DFT results

crystal  symmetry  method  remark  energy of formation [eV per atom]
FeLuSi  #62  MS2  doubtful: it includes the strain energy of another functional's geometry  -0.46